When gaseous TaF2 (name: tantalum difluoride) is calculated with PBE0-D3(BJ)//ωB97X-D3(BJ) (remark: the doublet is spin-contaminated, so the true gap may differ much; a ground state's spin is unsure), the electronic energy of the doublet relative to the quartet is 0.23 eV. We ran optB88-vdW//r2SCAN+rVV10 on the reaction Mo(MeCp)(CO)2(NO) → Mo(MeCp)(CO)2* + NO* (Mo(MeCp)(CO)2(NO) = dicarbonyl(methylcyclopentadienyl)(nitrosyl)molybdenum) on bare Co(0001) (0.84 nm² cell) (remark: r2SCAN+rVV10 missed its lab check on barriers; a higher saddle may lie on the way; other bonds change too) and found that its activation barrier (from the adsorbed state) is 0.31 eV and its transition-state energy (relative to the separated reactants) is -2.65 eV. When H<sub>i</sub> diffusion in iridium monosilicide (Pnma, orthorhombic) is calculated with RPBE on rescaled r2SCAN geometries (remark: not checked against measurements), the migration barrier for diffusion in three dimensions (without zero-point energy) is 0.40 eV and the migration barrier for diffusion in three dimensions (with zero-point energy from r2SCAN) is 0.44 eV. When one N2 molecule in a-Si:H (10% H, H<sub>12</sub>Si<sub>108</sub> cell) (at one cell's bottleneck, in a ring of 11 Si atoms, centred 1.28 Å from the nearest atom of the undisturbed glass, closest contact N to H 2.22 Å) is calculated with r2SCAN on r2SCAN+rVV10 geometries (remark: not checked against measurements; a learned potential made the glass; for the intact gas, which may also react with the glass; the gas is partly an ion, which semilocal DFT favours), the barrier to permeation (highest point of the easiest path through the glass, relative to the free gas) is 2.81 eV and the barrier to diffusion (highest point of the easiest path through the glass, relative to the lowest site) is 2.10 eV. We ran DFT-r2SCAN on Co at the Cu(111)/Ti(0001) coincidence interface (one solute atom per 0.66 nm², matched at 4:3 surface cells, rotated by 30°, Ti strained by -0.6% and -0.6%) (remark: this method missed its lab check; an idealized interface, with no sites tried inside the Ti; the conductor would break within itself first) and found that its Rice-Wang change in the work of separation per solute atom (negative if embrittling) (solute on the Cu fracture surface) is 0.30 eV and its change in the work of separation per area (solute on the Cu fracture surface) is 0.07 J/m². When a free pair of neutral sodium and chromium atoms (lowest electronic state found, spin-unrestricted) is calculated with scalar-relativistic MP2 (remark: unlike r2SCAN's), the net number of unpaired spins (0.7 Å apart) is 1. When an In atom (neighbours O at 2.08, 2.09, 2.16, 2.18 and 2.25 Å; nearest metal Ga at 3.18 Å; 4.52 Å from the defect) at an O vacancy (charge +1; the missing O was bonded to 1 In, 2 Ga and 1 Zn; nearest metals Ga at 1.8 Å, In at 1.9 Å, Ga at 2.5 Å, Zn at 2.6 Å and Ga at 3.8 Å) in amorphous multicomponent oxide with In, Ga and Zn cations in a mole ratio of 1:2:1 is calculated with HSE06 on r2SCAN geometries (remark: a learned potential made the glass; this form is never the stable one in HSE06), the net s spin on the atom (in its PAW sphere) is 0.003 electrons, the net p spin on the atom (in its PAW sphere) is 0.001 electrons and the net d spin on the atom (in its PAW sphere) is 0.000 electrons. We ran PBEsol ΔSCF on r2SCAN+rVV10 geometries on a C atom (in C9H24HfN3; bonded to 3 H and N; one of 3 alike) of the adsorbed product of the step Hf(NEtMe)4 → Hf(NEtMe)3* + NEtMe* on bare wurtzite ZnO(10-10) (coverage 0.75 per nm²) (remark: its lab check passed, but had no case like this; the product may have lower forms) and found that its core-level C 1s binding energy (from the vacuum level of the adsorbate-free surface, calibrated to one measured line) is 290.68 eV. When gas-phase GaFI<sub>2</sub> fragmenting into GaFI and atomic iodine is calculated with PBE0-D3(BJ)//ωB97X-D3(BJ) (remark: not checked against measurements), the bond dissociation energy at 0 K is 2.82 eV. When wz-GaN with a cation-site La concentration of 8.33% ((0001) film at -2% biaxial strain, one quasi-random Ga44La4N48 cell, lowest unconstrained path found for polarization reversal in 48 formula units) is calculated with HSE06 on r2SCAN+rVV10 geometries (remark: not checked against measurements), the switching barrier is 84.8 meV per formula unit. When nitrogen substituting for oxygen in amorphous indium zinc oxide with In:Zn = 1:5 (charge -1, as a nitride ion, with N bonded to Zn at 1.96 Å, Zn at 1.99 Å, In at 2.11 Å, In at 2.14 Å) is calculated with DFT-r2SCAN (remark: a learned potential made the glass), the highest harmonic wavenumber of the defect's atoms, with the host held is 650 cm-1 and the Bader charge of that N is -1.52 e. When the Σ21 (4-21)[11-2] symmetric tilt grain boundary in diamond-cubic Si is calculated with DFT-PBEsol (remark: from thin grains and few k-points, so it can be tenths of an eV off), the highest occupied level relative to the bulk valence band maximum is -0.09 eV and the lowest empty level relative to the bulk conduction band minimum is 0.19 eV. We ran HSE06//r2SCAN+rVV10 on Ge(100)-(2×1), with one Cl on each dimer atom (remark: a thin slab's edges, which may be those of its other face) and found that its valence band maximum relative to the vacuum level is -6.64 eV and its conduction band minimum relative to the vacuum level is -4.96 eV. When Mo(NH<sub>2</sub>)I<sub>3</sub>* → Mo(NH)I<sub>3</sub>* + H* on the Mo/N-terminated β-Mo<sub>2</sub>N(001) surface is calculated with harmonic transition-state theory on RPBE//rev-vdW-DF2 (remark: the program warned about an electronic state), the log10 of the backward rate constant in s⁻¹ (300 °C, per site at unit coverages) is 1.8. We ran rev-vdW-DF2 on cleavage of fluorine from surface-bound Al(C<sub>2</sub>H<sub>5</sub>)F<sub>2</sub>, with Al(C<sub>2</sub>H<sub>5</sub>)F and F both staying adsorbed, on Al<sub>3</sub>Ta(110) terminated by aluminum (remark: this method missed its lab check; the top lies below the separated reactants or products) and found that its activation barrier from the adsorbed reactant is 0.66 eV and its energy of the transition state relative to the gas-phase reactant is -1.50 eV. We ran r2SCAN with semicore states on an O atom (bonded to 1 In and 3 Ga at 1.87 to 2.30 Å) in amorphous In-Ga oxide (In:Ga = 1:1) (defect-free, quenched sample 2) (remark: such values missed their lab check; a learned potential made the glass) and found that its quadrupole coupling C_Q of ¹⁷O is 3.38 MHz. When indium-site mercury in cubic diindium trioxide (charge -1, on the In site with 6 O at 2.13 to 2.23 Å, atom: In with 6 O at 2.12 to 2.21 Å, 3.4 Å from the defect) is calculated with PBEsol ΔSCF on r2SCAN geometries (remark: such values missed their lab check, which had only other elements), the core-level In 3d binding-energy shift (relative to the same site in the perfect crystal) is -0.42 eV and the core-level In 3d binding-energy shift (relative to the mean over In's sites in the perfect crystal) is -0.45 eV. When the reaction Zr(C2H5)3* + F* → Zr vacancy + ZrF(C2H5)3(g) at a top Zr atom (originally bonded to already come out onto the surface, 6.4 Å from its site, and has 6 F) on fluorinated (-111) surface of monoclinic ZrO<sub>2</sub> with 18.0 F atoms per nm² (in a rebuilt form of the surface, 1.33 nm² cell) is calculated with ωB97M-V//r2SCAN+rVV10 (remark: not checked against measurements; includes a rearrangement of the surface; the surface has many rebuilt forms, and lower ones may exist; the surface is metastable, as it has a lower form), the desorption energy of the etch product is 2.29 eV. When the aqueous equilibrium [Si(C3H3O4)(OH)3(H2O)] ⇌ [Si(C3H2O4)(OH)3]⁻ + H2O + H⁺ (ligand, in any protonation state: malonate) is calculated with PBE0-D3(BJ)/SMD//B3LYP-D4 with 12 explicit outer waters (remark: the same calculation in ωB97M-V/SMD missed its lab check; the method's mean absolute error on like measurements is 2.2 log units), the pKa at 25 °C is -1.2. We ran a collision-limit estimate on CCSD(T)//PBE0-D3(BJ) on the gas-phase reaction ZnH(iPr) → ZnH + iPr (remark: not checked against measurements) and found that its log10 of an upper bound on the high-pressure rate constant in s⁻¹ (200 °C) is -12.7, its log10 of an upper bound on the high-pressure rate constant in s⁻¹ (300 °C) is -7.3 and its log10 of an upper bound on the high-pressure rate constant in s⁻¹ (400 °C) is -3.6. When the gas-phase addition of SiH<sub>4</sub> to RuO<sub>4</sub> to form RuO<sub>2</sub>(SiH<sub>3</sub>O)(OH) is calculated with transition-state theory with Eckart tunneling on r2SCAN-D4//ωB97X-D3(BJ) (remark: not checked against measurements; may be far slower at low pressure), the log10 of the rate constant in cm³ molecule⁻¹ s⁻¹ (100 °C, high-pressure limit) is -15.8, the log10 of the rate constant in cm³ molecule⁻¹ s⁻¹ (200 °C, high-pressure limit) is -15.0, the log10 of the rate constant in cm³ molecule⁻¹ s⁻¹ (300 °C, high-pressure limit) is -14.5 and the log10 of the rate constant in cm³ molecule⁻¹ s⁻¹ (400 °C, high-pressure limit) is -14.1. We ran r2SCAN on r2SCAN+rVV10 geometries on a C atom (in C8H22MoN4; bonded to 2 H and N, and to 3 W of the surface; one of 2 alike) of reacted Mo(NMe2)4 (split into C8H22MoN4 (on W) and 2 × H (on W)) on pristine W(110) (coverage 0.88 per nm²) (remark: other products may be lower) and found that its Bader charge of C (ground state) is -0.11 e, its Bader charge of C (with the core hole, counting its charge) is -0.90 e, its adsorbate's gain of Bader electrons with the core hole (which overstates the charge transfer) is 0.78 and its range of the initial-state C 1s shifts over the like atoms (highest less lowest) is 0.31 eV. When the gas-phase reaction SiH3(NHiPr) → SiH2 + iPrNH2 is calculated with transition-state theory on ωB97M(2)//PBE0-D3(BJ) (remark: not checked against measurements), the log10 of the high-pressure rate constant in s⁻¹ (200 °C) is -19.3, the log10 of the high-pressure rate constant in s⁻¹ (300 °C) is -13.6 and the log10 of the high-pressure rate constant in s⁻¹ (400 °C) is -9.6. When the reaction MoO2Cl2 → MoO2Cl* + Cl* (dissociative adsorption) on bare surface of amorphous InGaZnO<sub>4</sub> (1.16 nm² cell) is calculated with transition-state theory on r2SCAN+rVV10 (remark: this method missed its lab check on barriers; one patch of a glass that a learned potential made), the log10 of the rate constant of crossing the barrier in s⁻¹ (from the adsorbed state, 100 °C) is 2.8, the log10 of the rate constant of crossing the barrier in s⁻¹ (from the adsorbed state, 200 °C) is 5.0, the log10 of the rate constant of crossing the barrier in s⁻¹ (from the adsorbed state, 300 °C) is 6.4 and the log10 of the rate constant of crossing the barrier in s⁻¹ (from the adsorbed state, 400 °C) is 7.4. We ran r2SCAN+rVV10 on a bilayer of WSSe (S-W-Se from the bottom) on MoSSe (S-Mo-Se from the bottom) sliding from AbA BcB to AbA CaC stacking (sites lettered from the bottom, anions in capitals, strained to a common lattice) (remark: not checked against measurements) and found that its switchable 2D polarization (half the magnitude of the change in the vertical dipole per area) is 0.455 pC/m, its interlayer binding energy (in AbA BcB stacking) is 21.62 meV/Å², its sliding barrier (out of AbA BcB stacking) is 16.52 meV per unit cell, its sliding barrier per area (out of AbA BcB stacking) is 1.821 meV/Å², its sliding barrier (out of AbA CaC stacking) is 11.93 meV per unit cell and its peak interlayer shear stress (out of AbA BcB stacking) is 475 MPa. When surface decomposition of SiFI₃* to SiFI₂* + I* on the Si termination of NbSi₂(10-12) is calculated with rev-vdW-DF2, the Si-I distance in the transition state (breaking bond) is 2.81 Å, the magnitude of the transition state's imaginary frequency (rigid slab) is 21 cm-1, the net Bader charge on the adsorbate in the transition state is -0.35 e and the zero-point correction to the forward barrier is -0.02 eV. When a free pair of neutral argon and tin atoms (lowest electronic state found, spin-unrestricted) is calculated with scalar-relativistic r2SCAN, the net number of unpaired spins (2 Å apart) is 2, the net number of unpaired spins (2.2 Å apart) is 2, the net number of unpaired spins (2.4 Å apart) is 2, the net number of unpaired spins (2.6 Å apart) is 2, the net number of unpaired spins (2.8 Å apart) is 2 and the net number of unpaired spins (3 Å apart) is 2. When an O atom (bonded to 2 In and 2 Ga; 2.68 Å from the defect) at interstitial H (charge -1; as H on metal; nearest metals Ga at 1.8 Å, In at 1.9 Å, In at 2.7 Å, Ga at 2.9 Å and Ga at 3.4 Å) in amorphous In-Ga oxide (In:Ga = 1:2) is calculated with DFT-r2SCAN (remark: not checked against measurements; a learned potential made the glass; usually not the lowest form at this charge; without the cell's charged background, about 0.2 eV higher per unit of positive charge; with the core hole its sign may differ), the initial-state O 1s binding-energy shift (relative to its element's mean in the defect-free film) is -0.07 eV and the initial-state O 1s binding-energy shift (relative to the same atom without the defect) is -0.19 eV. We ran rev-vdW-DF2//r2SCAN+rVV10 on the reaction MoO2Cl2 → MoO2Cl* + Cl* at a full inhibitor layer of butanethiol (bound by BuSH + OH* → C4H9S* + H2O; 3.3 per nm²), less one molecule per cell, on amorphous HfO<sub>2</sub> surface with an OH density of 6.7 nm⁻² (1.19 nm² cell) (remark: not checked against measurements; in the adsorbed product the ligand only bridges to the surface; one patch of a glass that a learned potential made) and found that its reaction energy (from the separated reactants to the adsorbed products) is -1.06 eV. We ran B2GP-PLYP-D3(BJ)//ωB97X-D3(BJ) on dissociative electron capture by gaseous TaF<sub>2</sub>Cl<sub>2</sub> to give TaFCl<sub>2</sub> + F⁻ (remark: not checked against measurements; a ground state's spin is unsure) and found that its thermochemical threshold energy at 0 K is 2.49 eV. When the loss of one H atom from adsorbed H<sub>2</sub>O to the Ni(111) surface, leaving OH* and H* is calculated with harmonic transition-state theory on optB88-vdW//rev-vdW-DF2 (remark: the same calculation in rev-vdW-DF2 missed its lab check on barriers), the log10 of the forward rate constant in s⁻¹ (200 °C) is 4.0, the log10 of the forward rate constant in s⁻¹ (300 °C) is 5.4, the log10 of the forward rate constant in s⁻¹ (400 °C) is 6.4, the log10 of the backward rate constant in s⁻¹ (300 °C, per site at unit coverages) is 2.3 and the log10 of the reaction probability per collision from the gas (300 °C) is -5.7. We ran rev-vdW-DF2//r2SCAN+rVV10 on the reaction O-H* + SiMe3(NMe2) + MeNH2 → O-SiMe3* + HNMe2 + MeNH2 (first ligand exchange) on α-cristobalite SiO2(101) with 4.9 single silanols per nm² (1.63 nm² cell) (remark: r2SCAN+rVV10 missed its lab check on barriers; a higher saddle may lie on the way; a lower path may exist) and found that its activation barrier (from the adsorbed state) is 1.11 eV, its transition-state energy (relative to the separated reactants) is -0.61 eV and its reverse barrier (from the adsorbed products) is 0.75 eV.